Calculated properties

1. infinite-layer SrCuO₂, uniaxial strain ∥ [110]: +3.6%: HSE06 average DOS within approximately ±0.2 eV of the Fermi level 0.144 states/eV per atom